{"compound": "PH₃ adsorbed on the hydroxylated bixbyite Y₂O₃ (111) surface (3.1 bridging OH nm⁻²)", "system": "coverage 0.52 per nm², intact", "method": "r2SCAN+rVV10", "remark": "not checked against measurements", "adsorption energy, defined as E(adsorbate/surface) − E(surface) − E(free adsorbate) [eV]": -0.48}
{"compound": "excess Cu atom in BPSG with B:P:Si = 3:2:14", "system": "charge +1, mean over cells", "method": "HSE06 on r2SCAN geometries", "remark": "not checked against measurements; the glass is a bond-switching model; a lower path may be missing", "activation barrier for moving 10 Å from the ground-state site [eV]": 1.76}
{"compound": "a-InGaZnO₄ at a low density of 5.53 g/cm³", "system": "Zn atom (with a share of the trapped electrons; neighbours O at 1.96, 2.06 and 2.12 Å; nearest metal Ga at 2.55 Å; 1.65 Å from the defect) at an O vacancy (charge 0; the missing O was bonded to 2 In, 1 Ga and 1 Zn; nearest metals Ga at 1.4 Å, Zn at 1.6 Å, In at 2.5 Å, In at 2.9 Å and Ga at 3.1 Å)", "method": "HSE06 ΔSCF on r2SCAN geometries", "remark": "not checked against measurements; a learned potential made the glass", "ΔBE(Zn 2p) relative to the Zn mean in the defect-free film [eV]": -0.01}
{"compound": "CuAl2", "space_group": "I4/mcm", "system": "free-standing 0.99 nm thick (110) film, 9 atomic layers, both faces Al-terminated and cut 1.35 Å above the next Al layer, with 4.9 N atoms/nm² adsorbed in an ordered layer on the top face", "method": "r²SCAN", "remark": "this method missed its lab check on elements' work functions", "(Φ_top + Φ_bottom)/2 [eV]": 4.49}
{"compound": "the gas-phase reaction Si(NMe2)(OiPr)3 → Si(OiPr)3 + NMe2", "method": "a collision-limit estimate on ωB97M-V//PBE0-D3(BJ)", "remark": "not checked against measurements", "upper-bound log10 k(p→∞) at 200 °C, with k in s⁻¹": -28.0, "upper-bound log10 k(p→∞) at 300 °C, with k in s⁻¹": -19.5, "upper-bound log10 k(p→∞) at 400 °C, with k in s⁻¹": -13.6}
{"compound": "diamond-cubic Ge", "space_group": "Fd-3m", "system": "Li migration by the interstitial mechanism, path: the lowest for long-range travel, charge +1", "method": "r²SCAN", "remark": "this method missed its lab check", "lowest principal value of the elastic dipole difference, saddle point minus orientation-averaged ground state (positive = expansive) [eV]": -0.5, "intermediate principal value of the saddle-point elastic dipole tensor relative to the orientation-averaged ground state (positive = expansive) [eV]": 2.2, "maximum eigenvalue of the elastic dipole difference P_saddle − ⟨P_gs⟩, with ⟨ ⟩ the average over orientations (positive = expansive) [eV]": 2.2}
{"compound": "Y in place of Hf paired with a vacancy of O at the 180° domain wall on (100) in polar orthorhombic (Pca21) Hf0.5Zr0.5O2", "system": "with the tetragonal pattern reversed and the polar layers in register, cations ordered in planes that alternate along c, charge +1, defect at (0, 0, 0) and (0.25, -0.25, -0.25) of the non-polar parent's cell, 3-fold O site, one defect per 51 Å² of wall, wall moving with oxygen crossing the cation plane", "method": "HSE06 on r2SCAN+rVV10 geometries", "remark": "not checked against measurements", "barrier to domain-wall motion in the defect-free reference, same wall area [eV]": 0.106}
{"compound": "amorphous ternary oxide containing indium and gallium in a mole ratio of 1 to 2", "system": "In atom (neighbours O at 2.08, 2.09, 2.13, 2.20, 2.25 and 2.55 Å; nearest metal Ga at 2.98 Å; 4.0 Å from the defect) at an O vacancy (charge +1; the missing O was bonded to 1 In and 3 Ga; nearest metals Ga at 2.1 Å, In at 2.1 Å, Ga at 2.2 Å, Ga at 2.4 Å and Ga at 3.2 Å)", "method": "HSE06 on r2SCAN geometries", "remark": "not checked against measurements; a learned potential made the glass; it may ionize in a larger cell; this method's Ga and In couplings were 30 to 70% too small in two measured radicals; the isotropic part lacks core polarization; this form is never the stable one in HSE06", "¹¹⁵In isotropic hyperfine coupling constant [MHz]": 75.1, "smallest-magnitude principal value of the ¹¹⁵In hyperfine tensor [MHz]": 74.3, "¹¹⁵In A-tensor principal value (middle by absolute value) [MHz]": 74.5, "¹¹⁵In hyperfine interaction along the principal axis of strongest coupling [MHz]": 76.4}
{"compound": "cyclo[CH₂CH₂CH₂CH₂CHCH] surface species on iridium (111)", "method": "RPBE//rev-vdW-DF2", "remark": "the same calculation in rev-vdW-DF2 missed its lab check", "energy of adsorption (negative = exothermic) [eV]": 0.11, "E_f (vs. CH₄(g), H₂(g)) [eV]": 6.13}
{"compound": "P-doped 2H-MoSe₂ (P63/mmc) with 2.08% of Se sites substituted (6.7×10²⁰ cm⁻³)", "system": "bulk layered crystal, periodic array of neutral dopants, at the undoped r2SCAN+rVV10 lattice, no spin-orbit coupling", "method": "LAK on r2SCAN+rVV10 geometries", "remark": "the same calculation in HSE06 missed its lab check", "optical effective mass along c of the undoped host in the rigid-band approximation at the same hole concentration [m_0]": 1.26, "optical mass m*_opt normal to c (undoped host, rigid bands, same hole concentration) [m_0]": 0.896}
{"compound": "adsorbate-free Ru(0001)", "system": "band of the antisymmetric deformation of CH3 bonded to Si (mixed with the antisymmetric deformation of CH3 bonded to Ru and Si; 2 modes per cell) at the reacting site before the step Cl* + SiMe3* → SiMe3Cl (earlier: SiMe3Cl dissociates at its bond to Cl), 1.0 nm² cell", "method": "r2SCAN+rVV10", "relative weight of the specified vibration in the band [%]": 75}
{"compound": "Si0.5Ge0.5(100), with OH on each dimer's Si and H on its Ge, on alternate sides of the row", "system": "reaction Ge-H* + SiMe3(NMe2) → Ge-SiMe3* + HNMe2 (SiMe3(NMe2) = (dimethylamino)trimethylsilane), 1.22 nm² cell, gas at 10 Pa", "method": "transition-state theory on HSE06-D3(BJ)//r2SCAN+rVV10", "remark": "r2SCAN+rVV10 missed its lab check on sticking probabilities; one random arrangement of the alloy; with estimated vibrations", "log10 of the forward rate constant from the adsorbed state (s⁻¹) at 250 °C": 0.1}
{"compound": "aniline adsorbed on bare β-Si3N4(0001)", "system": "coverage 0.67 per nm², intact", "method": "HSE06-D3//r2SCAN+rVV10", "remark": "not checked against measurements; the surface is metastable, as it has a lower form", "adsorption energy, defined as E(adsorbate/surface) − E(surface) − E(free adsorbate) [eV]": -4.73}
{"compound": "Sr-doped tetragonal (P42/nmc) HfO₂ with Sr on 3.12% of cation sites and compensating vacancies on 1.56% of O sites", "system": "clamped to the polar phase's (111) plane at -3% biaxial strain, in its own lowest orientation, one quasi-random Hf31SrO63 cell", "method": "r2SCAN+rVV10", "remark": "the tetragonal cell is distorted, and is tetragonal only on average", "Born effective charge Z* of Sr (average) [e]": 2.60, "Born effective charge Z* of Hf (average) [e]": 5.10, "Born effective charge Z* of O (average) [e]": -2.55}
{"compound": "monoclinic HfO2", "space_group": "P21/c", "system": "Y on Hf's site next to a vacancy of O, charge 0, spin 1/2, on the O site with 3 Hf at a mean 2.08 Å, about C1 symmetry, nucleus: Hf with 7 O at 2.04 to 2.25 Å, 3.38 Å from the atom with the most spin", "method": "DD-PBE0 on HSE06 geometries", "Voronoi spin population of the atom [electrons]": 0.005}
{"compound": "gaseous Mo(iPrCp)2H", "system": "name: hydridobis(isopropylcyclopentadienyl)molybdenum", "method": "r2SCAN-D4//ωB97X-D3(BJ)", "remark": "not checked against measurements; a ground state's spin is unsure", "adiabatic ionization energy (AIE) including structural rearrangement of the cation [eV]": 5.77}
{"compound": "Si–Ge bond cleavage in SiH₂(GeH₃)-GeH₃ (a cluster model of SiGe) by H₂F₃⁻ in aqueous solution", "system": "3 further explicit waters, etchant at 1 mol/L, associative path", "method": "r2SCAN-D4/SMD//B3LYP-D4", "remark": "this method missed its lab check; no saddle was found, so a constrained structure stands in for it", "ΔG‡(TS2) with respect to the separated reactants for Si–Ge bond scission at 25 °C [kJ mol⁻¹]": 87.9}
{"compound": "pristine Cu₂O(111)", "system": "ordered monolayer of the phosphonic acid C12H24F3O3P (R-PO(OH)2 → RPO3H* + H*, R = 12,12,12-trifluorododecyl, H* on a surface anion), 3.23 molecules per nm², 1 per cell", "method": "optB88-vdW on rev-vdW-DF2 geometries", "remark": "this kind of calculation missed its lab check; such changes were mostly too negative; a non-stoichiometric surface may be more stable; includes a rearrangement of the surface", "ΔWF upon coating (vacuum-level offset, band bending not included) [eV]": 0.03}
{"compound": "Si(100)-2×1 covered by NH₂ and H (one each per dimer), same-side NH₂ arrangement along the dimer row", "system": "reaction N-H* + InMe3 → N-InMe2* + CH4 (first ligand exchange), 1.18 nm² cell", "method": "ωB97M-V//r2SCAN+rVV10 with a CCSD(T) cluster correction", "remark": "r2SCAN+rVV10 missed its lab check on barriers", "activation barrier relative to the adsorbed state [eV]": 1.23, "transition state energy with respect to the isolated reactants [eV]": 0.22, "barrier for the back reaction of the adsorbed products [eV]": 1.89}
{"compound": "B2 ScCu", "method": "r2SCAN + Boltzmann transport", "remark": "this method missed its lab check", "phonon-limited electrical resistivity at 295 K [uOhm cm]": 22.6, "phonon-limited electrical resistivity at 373 K [uOhm cm]": 28.8, "phonon-limited electrical resistivity at 673 K [uOhm cm]": 51.7}
{"compound": "Au (gold)", "space_group": "Fm3̄m", "system": "free-standing 2.38 nm thick (111) film, 10 atomic layers, 300 K, current along [10-1]", "method": "PBEsol on rescaled r2SCAN geometries", "remark": "not checked against measurements", "ballistic conductance per unit width for a Fermi level shift of -0.2 eV [G₀/nm]": 27.5, "ballistic conductance per unit width for a Fermi level shift of -0.1 eV [G₀/nm]": 27.8, "ballistic conductance per unit width for a Fermi level shift of +0.1 eV [G₀/nm]": 28.3, "ballistic conductance per unit width for a Fermi level shift of +0.2 eV [G₀/nm]": 28.7}
{"compound": "a-SiCN:H with 21 at.% H (modeled as Si₄₆N₃₂C₂₆H₂₈)", "system": "one Xe atom, at one cell's bottleneck, in a ring of 9 Si, 4 C and 5 N atoms, centred 1.3 Å from the nearest atom of the undisturbed glass, closest contact Xe to H 2.36 Å, at the transition state", "method": "r2SCAN+rVV10", "remark": "the glass is a bond-switching model", "highest harmonic eigenfrequency of the guest with the glass immobilised [cm^-1]": 170, "2nd highest harmonic vibrational wavenumber of the guest in the rigid glass [cm^-1]": 110}
{"compound": "SiCl4 adsorbed on bare Rh(111)", "system": "coverage 1.01 per nm², intact", "method": "vdW-DF2", "remark": "the same calculation in r2SCAN+rVV10 missed its lab check; at best metastable, as a reacted form is lower in r2SCAN+rVV10", "adsorption energy, defined as E(adsorbate/surface) − E(surface) − E(free adsorbate) [eV]": -0.45}
{"compound": "perovskite-type SrTiO₃/LaScO₃ superlattice with (111) interfaces", "system": "2 and 2 cation planes in turn, stress-free, space group P1, pseudocubic axes a ≤ b ≤ c", "method": "GGA-PBEsol", "remark": "the same calculation in PBEsol on the r2SCAN+rVV10 structure missed its lab check", "aa component of the electronic dielectric tensor": 5.40, "clamped-ion permittivity along the b axis": 5.44, "high-frequency relative permittivity parallel to the c axis": 5.45}
{"compound": "gas-phase reaction Al(N(CH3)2)F2 → Al(CH3N)F2 + CH3", "method": "ωB97M(2)//PBE0-D3(BJ)", "remark": "not checked against measurements", "molar reaction enthalpy at 298 K [kJ mol⁻¹]": 382.0}
{"compound": "the gas-phase dissociative electron attachment e⁻ + GaFI2 → GaI2 + F⁻", "method": "CCSD(T)//ωB97X-D3(BJ)", "remark": "not checked against measurements", "thermochemical threshold at 0 K [eV]": 1.80}
{"compound": "monoclinic zirconium dioxide", "system": "Cu at the Zr position, in its lowest form at each charge", "method": "HSE", "remark": "not checked against measurements", "relaxation volume of the defect with charge -2, electron chemical potential at the VBM [Å3]": 1.9, "relaxation volume of the defect with charge -2, electron chemical potential at the CBM [Å3]": 3.0}
{"compound": "bare rutile TiO2(110)", "system": "top Ti atom (originally bonded to 5 O) carrying 4 CF3COO (the surface has 4 H on its O atoms), 1.15 nm² cell", "method": "r2SCAN+rVV10", "remark": "a state may be metastable; crowded by its periodic images; sensitive to the slab's thickness", "q_Bader(Ti) [e]": 2.36, "net Bader charge of all ligands [e]": -2.79, "outward shift of the Ti atom [Å]": 2.74, "minimum bond length of the Ti atom to the surface [Å]": 1.81, "no. of Ti-surface bonds left": 2}
{"compound": "cubic BAs", "space_group": "F-43m", "system": "interstitial Ta, charge +1", "method": "GGA-PBEsol", "remark": "from a small supercell, whose images affect the defect strongly", "nearest-neighbor Ta–B distance (3 B atoms) [Å]": 2.16, "Ta–B bond-stretching force constant (3 nearest B neighbours) [eV/Å²]": 10.8, "distance between Ta and its 4th closest B neighbour [Å]": 2.30, "bond-stretching force constant k between Ta and its 4th closest B atom [eV/Å²]": 9.8, "nearest-neighbor Ta–As distance (3 As atoms) [Å]": 2.53, "Ta–As bond-stretching force constant (3 nearest As neighbours) [eV/Å²]": 8.6}
{"compound": "corundum (aluminum oxide)", "system": "Br at the O position, net spin 1 μB at charge +2 and 0 μB at charge +1, in a metastable form at charge +1", "method": "HSE", "remark": "one charge is never the lowest (negative U); such values missed their lab check", "full width at half maximum of the emission band at 0 K for electron capture at charge +2 [eV]": 0.70}
{"compound": "In-site-doped InP (F-43m) with 7.3×10²⁰ C atoms per cm³ (3.7% of that sublattice)", "system": "periodic array of neutral dopants, at the undoped r2SCAN+rVV10 lattice, site symmetry 3m, no spin-orbit coupling", "method": "LAK on r2SCAN geometries", "remark": "not checked against measurements; another form is close in energy, and other methods may prefer it", "theoretical ⟨E⟩ − E_v of the majority-spin impurity band in the bandgap [eV]": 0.36, "theoretical low-energy edge of the spin-majority impurity band (IB) in the forbidden gap, measured from the VB top [eV]": 0.24, "theoretical highest energy of the dopant-induced gap band in the majority spin channel with respect to the VBM [eV]": 0.43, "occupancy of the majority-spin in-gap impurity band [%]": 100, "degree of localisation on C of the majority-spin impurity band in the gap [%]": 27, "combined contribution of the sites adjacent to the C dopant to the spin-majority defect band in the gap [%]": 23}
{"compound": "gas-phase dissociative electron attachment e⁻ + Co(allyl)(CO) → Co(CO) + allyl⁻", "method": "r2SCAN-D4//ωB97X-D3(BJ)", "remark": "not checked against measurements", "thermochemical threshold at 0 K [eV]": 2.36}